First-principles data

crystal & case & method & remark & result \\
\hline
amorphous InGaZnO4 of low density (5.24 g/cm³) & Zn atom (neighbours O at 1.89, 1.92 and 1.92 Å; H at 1.68 Å; nearest metal Ga at 2.82 Å; 1.68 Å from the defect) at an O vacancy holding two H (charge +1; as two H on metals; the missing O was bonded to 2 In and 2 Zn; nearest metals In at 2.0 Å, In at 2.2 Å, Zn at 2.2 Å, Zn at 2.3 Å and Ga at 3.4 Å) & LAK on r²SCAN geometries & a learned potential made the glass; this form is never the stable one in HSE06 & s contribution to the local spin moment in the PAW sphere -0.009 electrons; p component of the local spin magnetization in the PAW sphere 0.013 electrons; l = 2 spin population in the atom's PAW augmentation sphere 0.091 electrons \\
amorphous oxide of In and Zn in the atomic ratio 1:3 & Zn atom (neighbours O at 1.94, 1.96 and 1.98 Å; nearest metal Zn at 2.93 Å; 1.8 Å from the defect) with the most spin in its sphere at an O vacancy (charge +1; the missing O was bonded to 1 In and 3 Zn; nearest metals Zn at 1.8 Å, Zn at 2.0 Å, Zn at 2.4 Å, In at 2.6 Å and Zn at 3.1 Å) & LAK on r²SCAN geometries & a learned potential made the glass; it may ionize in a larger cell; this form is never the stable one in HSE06 & s contribution to the local spin moment in the PAW sphere 0.044 electrons; p component of the local spin magnetization in the PAW sphere 0.040 electrons; l = 2 spin population in the atom's PAW augmentation sphere 0.004 electrons \\
amorphous Ga-Zn oxide (Ga:Zn = 1:2) & O atom (neighbours Ga at 1.83 Å (which has 3 O), Zn at 1.93 Å (4 O), Zn at 1.96 Å (4 O); 2.92 Å from the defect) at an O vacancy (charge +1; the missing O was bonded to 1 Ga and 3 Zn; nearest metals Ga at 2.0 Å, Zn at 2.2 Å, Zn at 2.3 Å, Zn at 2.7 Å and Zn at 3.3 Å) & HSE06 on r²SCAN geometries & a learned potential made the glass; this form is never the stable one in HSE06 & s contribution to the local spin moment in the PAW sphere 0.008 electrons; p component of the local spin magnetization in the PAW sphere 0.076 electrons \\
amorphous In-Ga-Zn-O (In:Ga:Zn = 2:1:2) & Ga atom (neighbours O at 1.81, 1.81 and 1.89 Å; nearest metal Zn at 3.01 Å; 1.77 Å from the defect) with the most spin in its sphere at an O vacancy (charge +1; the missing O was bonded to 1 In, 1 Ga and 1 Zn; nearest metals Ga at 1.8 Å, Zn at 1.9 Å, In at 2.4 Å, Zn at 3.3 Å and Zn at 3.4 Å) & LAK on r²SCAN geometries & a learned potential made the glass; this form is never the stable one in HSE06 & s contribution to the local spin moment in the PAW sphere 0.038 electrons; p component of the local spin magnetization in the PAW sphere 0.065 electrons; l = 2 spin population in the atom's PAW augmentation sphere 0.014 electrons \\
amorphous oxide of In and Zn in the atomic ratio 1:5 & In atom (neighbours O at 2.11, 2.12 and 2.18 Å; nearest metal Zn at 2.85 Å; 1.72 Å from the defect) with the most spin in its sphere at an O vacancy holding one H (charge 0; as H on metal; the missing O was bonded to 1 In and 2 Zn; nearest metals In at 1.7 Å, Zn at 2.2 Å, Zn at 2.5 Å, Zn at 2.6 Å and Zn at 3.1 Å) & r2SCAN & a learned potential made the glass; this form is never the stable one in HSE06 & s contribution to the local spin moment in the PAW sphere 0.132 electrons; p component of the local spin magnetization in the PAW sphere 0.100 electrons; l = 2 spin population in the atom's PAW augmentation sphere -0.001 electrons \\
amorphous In-Ga-Zn-O (In:Ga:Zn = 1:2:1) & O atom (neighbours Ga at 1.88 Å (which has 4 O), Zn at 1.91 Å (3 O), Zn at 1.99 Å (5 O); 3.06 Å from the defect) at an O vacancy (charge +1; the missing O was bonded to 1 In, 1 Ga and 1 Zn; nearest metals In at 1.9 Å, Zn at 2.0 Å, Ga at 2.6 Å, Ga at 3.7 Å and Ga at 3.9 Å) & r2SCAN & a learned potential made the glass; this form is never the stable one in HSE06 & s contribution to the local spin moment in the PAW sphere 0.008 electrons; p component of the local spin magnetization in the PAW sphere 0.107 electrons \\
amorphous In-Ga-Zn-O (In:Ga:Zn = 1:3:2) & O atom (neighbours Ga at 1.86 Å (which has 4 O), Zn at 1.94 Å (4 O), Zn at 1.94 Å (4 O), In at 2.40 Å (4 O); 3.03 Å from the defect) at an O vacancy (charge +1; the missing O was bonded to 2 In and 1 Ga; nearest metals In at 1.6 Å, In at 2.3 Å, Ga at 2.8 Å, Zn at 3.3 Å and Ga at 3.4 Å) & r2SCAN & a learned potential made the glass; this form is never the stable one in HSE06 & s contribution to the local spin moment in the PAW sphere 0.005 electrons; p component of the local spin magnetization in the PAW sphere 0.051 electrons \\
amorphous In-Ga-Zn oxide (In:Ga:Zn = 1:1:4) & O atom (neighbours Zn at 1.90 Å (which has 4 O), Zn at 2.05 Å (5 O), In at 2.11 Å (5 O); 2.38 Å from the defect) at interstitial H (charge 0; as H on metal; nearest metals Zn at 1.8 Å, Zn at 1.8 Å, Ga at 3.1 Å, In at 3.1 Å and Zn at 3.2 Å) & HSE06 on r²SCAN geometries & a learned potential made the glass; the structure isn't a minimum in HSE06; this form is never the stable one in HSE06 & s contribution to the local spin moment in the PAW sphere 0.006 electrons; p component of the local spin magnetization in the PAW sphere 0.174 electrons \\
amorphous oxide of In and Zn in the atomic ratio 1:2 & O atom (neighbours Zn at 1.91 Å (which has 4 O), Zn at 1.93 Å (4 O), In at 2.03 Å (4 O); 2.35 Å from the defect) at interstitial H (charge 0; as H on metal; nearest metals Zn at 1.8 Å, Zn at 1.8 Å, In at 3.0 Å, In at 3.1 Å and Zn at 3.2 Å) & LAK on r²SCAN geometries & a learned potential made the glass; the structure isn't a minimum in HSE06; this form is never the stable one in HSE06 & s contribution to the local spin moment in the PAW sphere 0.006 electrons; p component of the local spin magnetization in the PAW sphere 0.103 electrons \\
glassy Ga$_{2}$O$_{3}$ & O atom (neighbours Ga at 1.86 Å (which has 4 O), Ga at 1.93 Å (3 O), Ga at 1.96 Å (6 O); 3.17 Å from the defect) at interstitial H (charge 0; as a hydroxyl; nearest metals Ga at 2.4 Å, Ga at 2.6 Å, Ga at 2.6 Å, Ga at 3.2 Å and Ga at 3.2 Å) & HSE06 on r²SCAN geometries & a learned potential made the glass; this form is never the stable one in HSE06 & s contribution to the local spin moment in the PAW sphere 0.014 electrons; p component of the local spin magnetization in the PAW sphere 0.053 electrons \\
amorphous oxide of In and Zn in the atomic ratio 2:1 & Zn atom (neighbours O at 1.96, 2.04, 2.06, 2.11 and 2.11 Å; nearest metal In at 2.98 Å; 4.32 Å from the defect) at an O vacancy holding two H (charge +1; as two H on metals; the missing O was bonded to 2 In and 2 Zn; nearest metals Zn at 2.1 Å, In at 2.3 Å, In at 2.5 Å, In at 3.0 Å and Zn at 3.3 Å) & HSE06 on r²SCAN geometries & a learned potential made the glass; the structure isn't a minimum in HSE06; this form is never the stable one in HSE06 & s contribution to the local spin moment in the PAW sphere 0.000 electrons; p component of the local spin magnetization in the PAW sphere 0.000 electrons; l = 2 spin population in the atom's PAW augmentation sphere 0.001 electrons \\
amorphous In-Ga-Zn-O (In:Ga:Zn = 4:1:1) & In atom (neighbours O at 2.06, 2.07, 2.12 and 2.22 Å; nearest metal Ga at 2.98 Å; 1.81 Å from the defect) with the most spin in its sphere at an O vacancy (charge +1; the missing O was bonded to 4 In; nearest metals In at 1.8 Å, In at 2.1 Å, In at 2.2 Å, In at 2.6 Å and In at 3.6 Å) & LAK on r²SCAN geometries & a learned potential made the glass; this form is never the stable one in HSE06 & s contribution to the local spin moment in the PAW sphere 0.066 electrons; p component of the local spin magnetization in the PAW sphere 0.065 electrons; l = 2 spin population in the atom's PAW augmentation sphere 0.008 electrons \\
amorphous oxide of In and Ga in the atomic ratio 1:1 & O atom (neighbours Ga at 1.94 Å (which has 3 O), Ga at 2.08 Å (5 O), In at 2.24 Å (6 O), In at 2.26 Å (6 O); 2.79 Å from the defect) at an O vacancy holding two H (charge +1; as H2; the missing O was bonded to 1 In and 2 Ga; nearest metals Ga at 1.8 Å, In at 2.1 Å, Ga at 3.0 Å, Ga at 3.0 Å and Ga at 3.2 Å) & r2SCAN & a learned potential made the glass; it may ionize in a larger cell; this form is never the stable one in HSE06 & s contribution to the local spin moment in the PAW sphere 0.005 electrons; p component of the local spin magnetization in the PAW sphere 0.032 electrons \\
amorphous oxide of Ga and Zn in the atomic ratio 1:5 & Zn atom (neighbours O at 1.91, 1.94, 2.21 and 2.21 Å; nearest metal Zn at 2.81 Å; 2.09 Å from the defect) at an O vacancy (charge +1; the missing O was bonded to 4 Zn; nearest metals Zn at 2.0 Å, Zn at 2.0 Å, Zn at 2.1 Å, Zn at 2.2 Å and Zn at 2.8 Å) & r2SCAN & a learned potential made the glass; it may ionize in a larger cell; this form is never the stable one in HSE06 & s contribution to the local spin moment in the PAW sphere 0.022 electrons; p component of the local spin magnetization in the PAW sphere 0.019 electrons; l = 2 spin population in the atom's PAW augmentation sphere 0.011 electrons \\
amorphous Ga-Zn oxide (Ga:Zn = 5:1) & Ga atom (neighbours O at 1.79, 1.85, 1.85 and 2.13 Å; nearest metal Ga at 2.82 Å; 2.05 Å from the defect) at an O vacancy (charge +1; the missing O was bonded to 2 Ga and 2 Zn; nearest metals Ga at 2.0 Å, Ga at 2.1 Å, Zn at 2.5 Å, Zn at 2.7 Å and Ga at 3.1 Å) & r2SCAN & a learned potential made the glass; this form is never the stable one in HSE06 & s contribution to the local spin moment in the PAW sphere 0.006 electrons; p component of the local spin magnetization in the PAW sphere 0.003 electrons; l = 2 spin population in the atom's PAW augmentation sphere 0.000 electrons \\
amorphous In-Ga-Zn oxide (In:Ga:Zn = 1:3:6) & Zn atom (neighbours O at 1.94, 2.00 and 2.03 Å; nearest metal Zn at 2.84 Å; 1.81 Å from the defect) with the most spin in its sphere at an O vacancy (charge +1; the missing O was bonded to 4 Zn; nearest metals Zn at 1.8 Å, Zn at 2.1 Å, Zn at 2.7 Å, Zn at 2.8 Å and Ga at 3.5 Å) & r2SCAN & a learned potential made the glass; this form is never the stable one in HSE06 & s contribution to the local spin moment in the PAW sphere 0.080 electrons; p component of the local spin magnetization in the PAW sphere 0.061 electrons; l = 2 spin population in the atom's PAW augmentation sphere -0.003 electrons \\
amorphous In-Ga oxide (In:Ga = 1:2) & In atom (neighbours O at 2.06, 2.10, 2.14, 2.15 and 2.16 Å; nearest metal Ga at 3.13 Å; 3.86 Å from the defect) at an O vacancy (charge +1; the missing O was bonded to 1 In and 2 Ga; nearest metals In at 2.1 Å, Ga at 2.3 Å, Ga at 2.4 Å, In at 3.1 Å and Ga at 3.5 Å) & HSE06 on r²SCAN geometries & a learned potential made the glass; this form is never the stable one in HSE06 & s contribution to the local spin moment in the PAW sphere 0.002 electrons; p component of the local spin magnetization in the PAW sphere 0.000 electrons; l = 2 spin population in the atom's PAW augmentation sphere 0.000 electrons \\
amorphous oxide of Ga and Zn in the atomic ratio 2:1 & O atom (neighbours Ga at 1.88 Å (which has 3 O), Ga at 1.89 Å (4 O), Zn at 2.09 Å (4 O); 3.22 Å from the defect) at an O vacancy (charge +1; the missing O was bonded to 2 Ga and 1 Zn; nearest metals Ga at 1.9 Å, Zn at 2.3 Å, Ga at 2.4 Å, Ga at 2.9 Å and Ga at 3.3 Å) & r2SCAN & a learned potential made the glass; this form is never the stable one in HSE06 & s contribution to the local spin moment in the PAW sphere 0.003 electrons; p component of the local spin magnetization in the PAW sphere 0.051 electrons \\
amorphous In-Ga-Zn oxide (In:Ga:Zn = 3:2:1) & O atom (neighbours Ga at 1.89 Å (which has 4 O), Zn at 2.12 Å (4 O), In at 2.12 Å (5 O), In at 2.20 Å (5 O); 2.66 Å from the defect) at interstitial H (charge 0; as H on metal; nearest metals Zn at 1.7 Å, Ga at 2.5 Å, In at 2.8 Å, Ga at 2.9 Å and In at 2.9 Å) & LAK on r²SCAN geometries & a learned potential made the glass; this form is never the stable one in HSE06 & s contribution to the local spin moment in the PAW sphere 0.002 electrons; p component of the local spin magnetization in the PAW sphere 0.042 electrons \\
amorphous oxide of In and Zn in the atomic ratio 5:1 & In atom (neighbours O at 2.08, 2.10, 2.17, 2.21 and 2.22 Å; nearest metal Zn at 2.92 Å; 1.98 Å from the defect) at an O vacancy (charge +1; the missing O was bonded to 3 In; nearest metals In at 2.0 Å, In at 2.0 Å, In at 2.3 Å, Zn at 3.4 Å and Zn at 3.5 Å) & HSE06 on r²SCAN geometries & a learned potential made the glass; it may ionize in a larger cell; this form is never the stable one in HSE06 & s contribution to the local spin moment in the PAW sphere 0.010 electrons; p component of the local spin magnetization in the PAW sphere 0.006 electrons; l = 2 spin population in the atom's PAW augmentation sphere 0.004 electrons \\
amorphous In-Ga-Zn oxide (In:Ga:Zn = 2:1:3) & In atom (neighbours O at 2.07, 2.18, 2.19, 2.19, 2.32 and 2.52 Å; nearest metal Zn at 2.98 Å; 4.1 Å from the defect) at an O vacancy (charge +1; the missing O was bonded to 1 Ga and 2 Zn; nearest metals Ga at 1.7 Å, Zn at 2.0 Å, Zn at 2.1 Å, Zn at 3.0 Å and Ga at 3.5 Å) & HSE06 on r²SCAN geometries & a learned potential made the glass; this form is never the stable one in HSE06 & s contribution to the local spin moment in the PAW sphere 0.002 electrons; p component of the local spin magnetization in the PAW sphere 0.001 electrons; l = 2 spin population in the atom's PAW augmentation sphere 0.000 electrons \\
amorphous In-Ga-Zn-O (In:Ga:Zn = 1:1:2) & O atom (neighbours Zn at 1.99 Å (which has 5 O), In at 2.15 Å (6 O), In at 2.16 Å (5 O); 3.19 Å from the defect) at an O vacancy holding one H (charge 0; as H on metal; the missing O was bonded to 1 In, 1 Ga and 2 Zn; nearest metals In at 2.0 Å, In at 2.0 Å, Zn at 2.1 Å, Ga at 2.6 Å and Zn at 3.3 Å) & HSE06 on r²SCAN geometries & a learned potential made the glass; it may ionize in a larger cell; this form is never the stable one in HSE06 & s contribution to the local spin moment in the PAW sphere 0.006 electrons; p component of the local spin magnetization in the PAW sphere 0.035 electrons \\
amorphous oxide of In and Ga in the atomic ratio 1:5 & H atom (neighbours Ga at 2.18 Å (which has 4 O); nearest O at 2.31 and 2.44 Å) with the most spin in its sphere at interstitial H (charge 0; as H on metal; nearest metals Ga at 2.2 Å, In at 2.8 Å, Ga at 2.8 Å, Ga at 3.0 Å and Ga at 3.1 Å) & HSE06 on r²SCAN geometries & a learned potential made the glass; the structure isn't a minimum in HSE06; this form is never the stable one in HSE06 & s contribution to the local spin moment in the PAW sphere 0.345 electrons \\
amorphous In-Ga-Zn-O (In:Ga:Zn = 2:3:1) & O atom (neighbours Ga at 1.88 Å (which has 4 O), Ga at 2.09 Å (3 O), Zn at 2.12 Å (5 O), In at 2.16 Å (4 O); 2.49 Å from the defect) at an O vacancy (charge +1; the missing O was bonded to 1 In and 2 Ga; nearest metals Ga at 1.7 Å, In at 2.1 Å, Ga at 2.3 Å, Ga at 3.2 Å and Ga at 3.7 Å) & HSE06 on r²SCAN geometries & a learned potential made the glass; this form is never the stable one in HSE06 & s contribution to the local spin moment in the PAW sphere 0.007 electrons; p component of the local spin magnetization in the PAW sphere 0.037 electrons \\